DFT results

IrSn4 (Ccce), (001) surface, 12.6 Å film | PET-OMat-S (machine-learned potential) | surface energy γ: 0.76 J/m2
(010)-oriented FeCoB2 surface (P2_1/m, no. 11), 6.0 Å slab | PBE | surface energy γ: 3.03 J/m2
(11-20)-oriented GaAlNP surface (P3m1, no. 156), 7.0 Å slab | PET-MAD-S 1.6 (machine-learned potential) | surface energy γ: 0.47 J/m2
lutetium monosulfide (LuS) (P6_3/mmc, no. 194), (10-10) surface, 18.8 Å slab | PBEsol | surface energy γ: 1.05 J/m2